Simulation summary

Formula; Space group; Case; Functional; Calculated E_g [eV]
ordered AlAs0.75P0.25; P-43m; -; HSE06 hybrid DFT; 2.06
In3Cu5O4; C2/m; P = 5 GPa; DFT (PBEsol); 0.00